{"formula": "MgCuZn2Se4", "sg": "I-42m", "case": "+2% uniaxial strain along [100]", "xc": "DFT-PBEsol", "energy relative to the unstrained structure [meV per atom]": 0.677, "uniaxial stress (tension positive) [GPa]": 0.454}
{"formula": "Y2NiGe3", "sg": "#191", "case": "+1.5% biaxial strain in the (11-20) plane", "xc": "PET-OMat-S (machine-learned potential)", "energy relative to the unstrained structure [meV per atom]": 4.402, "mean in-plane stress σ∥ (positive = tensile) [GPa]": 2.319}
{"formula": "UIr2Ge2", "sg": "I4/mmm", "case": "+3% biaxial strain in the (001) plane, other dimensions held", "xc": "CHGNet 0.3.0 (machine-learned potential)", "remark": "not the ground state", "energy relative to the unstrained structure [meV per atom]": 25.41, "mean in-plane stress σ∥ (positive = tensile) [GPa]": 7.026}
{"formula": "C40 CrSi2", "sg": "#180", "case": "+0.75% biaxial strain in the (0001) plane", "xc": "DFT-PBEsol", "energy relative to the unstrained structure [meV per atom]": 1.773, "mean in-plane stress σ∥ (positive = tensile) [GPa]": 3.244}
{"formula": "In2W3O12", "sg": "Pbcn", "case": "+3% biaxial strain in the (001) plane", "xc": "DFT (r2SCAN)", "energy relative to the unstrained structure [meV per atom]": 6.612, "mean in-plane stress σ∥ (positive = tensile) [GPa]": 1.797}
{"formula": "Fe3Al", "sg": "#139", "case": "-2% biaxial strain in the (001) plane", "xc": "EAM (force field)", "energy relative to the unstrained structure [meV per atom]": 6.800, "mean in-plane stress σ∥ (positive = tensile) [GPa]": -4.344}
{"formula": "YZnAl", "sg": "P63/mmc", "case": "-1.2% biaxial strain in the (0001) plane", "xc": "SG4", "energy relative to the unstrained structure [meV per atom]": 2.443, "mean in-plane stress σ∥ (positive = tensile) [GPa]": -1.905}
{"formula": "layered perovskite Sr2Nb2O7", "sg": "#36", "case": "-1.5% biaxial strain in the (001) plane", "xc": "DFT (r2SCAN)", "energy relative to the unstrained structure [meV per atom]": 4.060, "mean in-plane stress σ∥ (positive = tensile) [GPa]": -2.846}
{"formula": "Ru3Ga2B2", "sg": "#65", "case": "+3.6% uniaxial strain along [001], other dimensions held", "xc": "PET-OMAD-S (machine-learned potential)", "energy relative to the unstrained structure [meV per atom]": 15.20, "uniaxial stress (tension positive) [GPa]": 10.71}
{"formula": "BaEuAg2Cu2Ge4", "sg": "#21", "case": "-1% uniaxial strain along [001]", "xc": "CHGNet 0.3.0 (machine-learned potential)", "energy relative to the unstrained structure [meV per atom]": 0.146, "uniaxial stress (tension positive) [GPa]": -0.208}
{"formula": "L12 Pt3In", "sg": "#221", "case": "+0.8% uniaxial strain along [110]", "xc": "PET-OMAD-S (machine-learned potential)", "energy relative to the unstrained structure [meV per atom]": 0.516, "uniaxial stress (tension positive) [GPa]": 1.297}
{"formula": "Li2RhGa", "sg": "#216", "case": "+2.4% biaxial strain in the (001) plane", "xc": "hybrid DFT (HSE06)", "remark": "doubtful", "energy relative to the unstrained structure [meV per atom]": 2.289}
{"formula": "Zn2Si2PSb2As", "sg": "#5", "case": "+4.5% biaxial strain in the (001) plane", "xc": "CHGNet 0.3.0+D3(BJ) (machine-learned potential)", "remark": "doubtful: it relaxed to a cell whose proportions differ from the given one's by over 8%", "energy relative to the unstrained structure [meV per atom]": 8.071, "mean in-plane stress σ∥ (positive = tensile) [GPa]": 1.446}
{"formula": "Co7Pt", "sg": "#225", "case": "+1% biaxial strain in the (001) plane", "xc": "EAM (force field)", "energy relative to the unstrained structure [meV per atom]": 0.848, "mean in-plane stress σ∥ (positive = tensile) [GPa]": 1.137}
{"formula": "3C-SiC", "sg": "F-43m", "case": "+2% biaxial strain in the (111) plane", "xc": "MEAM (force field)", "energy relative to the unstrained structure [meV per atom]": 11.42, "mean in-plane stress σ∥ (positive = tensile) [GPa]": 8.644}
{"formula": "In4Ga2AlAs7", "sg": "#5", "case": "-0.8% biaxial strain in the (001) plane", "xc": "MACE-MPA-0 (machine-learned potential)", "energy relative to the unstrained structure [meV per atom]": 0.929, "mean in-plane stress σ∥ (positive = tensile) [GPa]": -0.690}
{"formula": "AgC4N3", "sg": "#46", "case": "+1.6% biaxial strain in the (010) plane", "xc": "r2SCAN+D3(BJ)", "energy relative to the unstrained structure [meV per atom]": 1.727, "mean in-plane stress σ∥ (positive = tensile) [GPa]": 1.282}
{"formula": "ZnCdHg4S2Se4", "sg": "#8", "case": "+4.5% biaxial strain in the (100) plane", "xc": "PET-MAD-S 1.6 (machine-learned potential)", "energy relative to the unstrained structure [meV per atom]": 25.23, "mean in-plane stress σ∥ (positive = tensile) [GPa]": 3.250}
{"formula": "As2O3", "sg": "R3m", "case": "-3% uniaxial strain along [1-100], other dimensions held", "xc": "rev-vdW-DF2", "remark": "doubtful: it relaxed to a cell whose proportions differ from the given one's by over 8%", "energy relative to the unstrained structure [meV per atom]": 8.206, "uniaxial stress (tension positive) [GPa]": -4.527}
{"formula": "Chevrel-phase Mo3Te4", "case": "+2% uniaxial strain along [0001], other dimensions held", "xc": "r2SCAN+D3(BJ)-ATM", "energy relative to the unstrained structure [meV per atom]": 1.640, "uniaxial stress (tension positive) [GPa]": 0.976}
{"formula": "ZrAu4", "sg": "#87", "case": "-1% biaxial strain in the (001) plane", "xc": "EAM (force field)", "energy relative to the unstrained structure [meV per atom]": 0.173, "mean in-plane stress σ∥ (positive = tensile) [GPa]": -0.214}
{"formula": "MgSiO3 post-perovskite", "sg": "Cmcm", "case": "-2% biaxial strain in the (001) plane", "xc": "PET-OMAD-S (machine-learned potential)", "energy relative to the unstrained structure [meV per atom]": 10.72, "mean in-plane stress σ∥ (positive = tensile) [GPa]": -10.90}
{"formula": "FeGa4Al", "sg": "I4/mcm", "case": "+3% uniaxial strain along [110], other dimensions held", "xc": "MACE-MPA-0 (machine-learned potential)", "energy relative to the unstrained structure [meV per atom]": 4.997, "uniaxial stress (tension positive) [GPa]": 3.333}
{"formula": "Ti3Nb2V2N7", "sg": "#160", "case": "+2.25% biaxial strain in the (0001) plane, other dimensions held", "xc": "DFT-PBEsol", "remark": "doubtful", "energy relative to the unstrained structure [meV per atom]": 19.82}
{"formula": "Bi2TeI", "sg": "#166", "case": "-2.4% biaxial strain in the (0001) plane", "xc": "r2SCAN+D3(BJ)", "energy relative to the unstrained structure [meV per atom]": 7.636, "mean in-plane stress σ∥ (positive = tensile) [GPa]": -1.358}
{"formula": "MoAsP", "sg": "#29", "case": "-1% biaxial strain in the (001) plane", "xc": "PET-MAD-S 1.6 (machine-learned potential)", "energy relative to the unstrained structure [meV per atom]": 2.839, "mean in-plane stress σ∥ (positive = tensile) [GPa]": -2.940}
{"formula": "Ba2ZnSeO6", "sg": "Fm-3m", "case": "+1.2% uniaxial strain along [001]", "xc": "DFT (r2SCAN)", "energy relative to the unstrained structure [meV per atom]": 0.297, "uniaxial stress (tension positive) [GPa]": 0.753}
{"formula": "MgZnGeSiAs4", "sg": "#82", "case": "+1.2% uniaxial strain along [110]", "xc": "DFT-PBEsol", "energy relative to the unstrained structure [meV per atom]": 0.810, "uniaxial stress (tension positive) [GPa]": 0.962}
{"formula": "BeHg4Te5", "sg": "#82", "case": "+2.4% biaxial strain in the (001) plane", "xc": "DFT-PBEsol", "energy relative to the unstrained structure [meV per atom]": 4.906, "mean in-plane stress σ∥ (positive = tensile) [GPa]": 1.046}
{"formula": "CePd2Al3In5", "sg": "Cm", "case": "+1.5% biaxial strain in the (100) plane", "xc": "PET-OMat-S (machine-learned potential)", "energy relative to the unstrained structure [meV per atom]": 2.816, "mean in-plane stress σ∥ (positive = tensile) [GPa]": 1.431}
{"formula": "HfPtGe", "sg": "#62", "case": "+1.5% biaxial strain in the (010) plane, other dimensions held", "xc": "MACE-MPA-0 (machine-learned potential)", "energy relative to the unstrained structure [meV per atom]": 9.884, "mean in-plane stress σ∥ (positive = tensile) [GPa]": 5.880}
{"formula": "Pb4CdTe5", "sg": "#139", "case": "+2% biaxial strain in the (001) plane", "xc": "PET-OMAD-S (machine-learned potential)", "energy relative to the unstrained structure [meV per atom]": 8.287, "mean in-plane stress σ∥ (positive = tensile) [GPa]": 1.954}